DFT results

When the formation of cyclo[C(CH$_{3}$)(SiH)CHCHCHCH]* and H* from cyclo[C(CH$_{3}$)(SiH$_{2}$)CHCHCHCH]* on the Sc/Si-terminated ScSi(010) slab (bulk axes c < a < b) is calculated with harmonic transition-state theory on rev-vdW-DF2 (remark: this method missed its lab check on barriers), the log10 of the rate constant of the forward reaction in s⁻¹ at 200 °C is 8.4, the log10 of the rate constant of the forward reaction in s⁻¹ at 300 °C is 9.3, the log10 of the rate constant of the forward reaction in s⁻¹ at 400 °C is 9.9 and the log10 of the site-normalized backward rate constant in s⁻¹ at unit coverages, 300 °C is 7.8. We ran harmonic transition-state theory on rev-vdW-DF2 on the reaction Al(CH3CH(CH2)CH3)(iPr-amd)* → Al(CH3CH(CH2)CH3)* + iPr-amd* on Al/Cu-terminated η2-CuAl(001) (axes b < c < a) (iPr-amd: N,N'-diisopropylacetamidinate) (remark: this method missed its lab check on barriers) and found that its log10 of the rate constant of the forward reaction in s⁻¹ at 200 °C is 3.5, its log10 of the rate constant of the forward reaction in s⁻¹ at 300 °C is 5.4, its log10 of the rate constant of the forward reaction in s⁻¹ at 400 °C is 6.7 and its log10 of the site-normalized backward rate constant in s⁻¹ at unit coverages, 300 °C is 5.8.